r²SCAN+D4 run on lanthanum diselenide (Immm, orthorhombic) (remark: doubtful: it includes the strain energy of another functional's geometry) finished: formation energy = -2.0 eV/atom